Computed values

Q: What does r2SCAN+SOC give for a substitutional zirconium impurity at the niobium site in Mo5Nb2Ta in #139 (1 out of 8)?
A: The DOS within ~0.4 eV of EF is 0.589 states/eV per atom.

Task: estimate the HSE06 result for a neutral boron vacancy (site 3 of 4) in B4GaP4Sb in #44 (50-atom simulation cell).
Answer: DOS within ~0.4 eV of EF 0.110 states/eV per atom

Q: What does r2SCAN give for Ge4Ni7Y3 in #12?
A: The DOS within ~0.4 eV of EF is 0.660 states/eV per atom.

Task: estimate the rMS-RPBEl result for AlCoCu in #216.
Answer: DOS within ~0.4 eV of EF 1.059 states/eV per atom

Task: estimate the r2SCAN result for a substitutional phosphorus impurity at the nitrogen site in N2Sc3 in #164 (1 out of 14).
Answer: DOS within ~0.4 eV of EF 0.375 states/eV per atom

Q: What does PBEsol+SOC give for AgBF5 in P4/n?
A: The DOS within ~0.4 eV of EF is 0.189 states/eV per atom.

Task: estimate the vdW-DF2 result for Al3CoNi3Pt in #38.
Answer: DOS within ~0.4 eV of EF 0.670 states/eV per atom

Task: estimate the WC result for CCaRu in #129.
Answer: DOS within ~0.4 eV of EF 0.467 states/eV per atom

Task: estimate the rVV10 result for a neutral tantalum vacancy in PtS2Se2Ta in #156 (24-atom simulation cell).
Answer: DOS within ~0.4 eV of EF 0.355 states/eV per atom

Q: What does HSEsol give for BaMg12SrZn8 in #187 (remark: doubtful)?
A: The DOS within ~0.4 eV of EF is 0.317 states/eV per atom.

Task: estimate the r2SCAN result for a substitutional titanium impurity at the scandium site in CFe2PSc in #63 (1 out of 6).
Answer: DOS within ~0.4 eV of EF 0.532 states/eV per atom

Q: What does r2SCAN give for CoGe4Ni in #69?
A: The DOS within ~0.4 eV of EF is 0.366 states/eV per atom.

Q: What does HSE06 give for neutral hydrogen at an interstitial site in Sn2Zn in #225 (24-atom simulation cell) (remark: doubtful)?
A: The DOS within ~0.4 eV of EF is 0.331 states/eV per atom.

Q: What does HSE06 give for Lu substituting for Nb in C15 NbCo2 in Fd-3m (1 in 8) (remark: doubtful: the cells may be in different spin or electronic states, so their differences needn't come from the stated change)?
A: The DOS within ~0.4 eV of EF is 0.570 states/eV per atom and the cell spin magnetic moment is 27.58 μ_B.

Task: estimate the HISS result for a neutral aluminum vacancy in AlMo2 in #164 (27-atom simulation cell).
Answer: DOS within ~0.4 eV of EF 0.365 states/eV per atom

Q: What does HISS give for a neutral copper vacancy in CuIr2Zr in #123 (32-atom simulation cell)?
A: The DOS within ~0.4 eV of EF is 0.556 states/eV per atom.

Task: estimate the r2SCAN result for a neutral palladium vacancy (next to 2 Ga, 2 Ge and 7 Pd) in Ga2GePd8 in #71 (33-atom simulation cell).
Answer: DOS within ~0.4 eV of EF 0.376 states/eV per atom

Q: What does r2SCAN give for a substitutional aluminum impurity at the magnesium site in La4MgZn in #123 (1 out of 4)?
A: The DOS within ~0.4 eV of EF is 1.167 states/eV per atom.

Q: What does LDA give for Ge substituting for Bi (site 2 of 2) in Bi3Se4 in R-3m (1 in 12) (remark: doubtful)?
A: The DOS within ~0.4 eV of EF is 0.331 states/eV per atom.

Q: What does rVV10 give for a neutral molybdenum vacancy in MoSe4V in #187 (24-atom simulation cell)?
A: The DOS within ~0.4 eV of EF is 0.589 states/eV per atom, the spin polarization around the Fermi energy is -10.74 %, the cell spin magnetic moment is 4.02 μ_B and the maximum spin magnetic moment on a single atom is 0.878 μ_B.

Task: estimate the MS-B86bl result for AgO2Sr in #123.
Answer: DOS within ~0.4 eV of EF 0.146 states/eV per atom

Q: What does OFR2 give for neutral nitrogen at an interstitial site in FeIrV6 in #200 (32-atom simulation cell)?
A: The DOS within ~0.4 eV of EF is 0.801 states/eV per atom.

Q: What does vdW-DF-cx give for Co2Ga2Y in #67?
A: The DOS within ~0.4 eV of EF is 0.746 states/eV per atom.

Task: estimate the OFR2 result for a substitutional tantalum impurity at the titanium site in C5Hf3Ti2 in #12 (1 out of 6).
Answer: DOS within ~0.4 eV of EF 0.159 states/eV per atom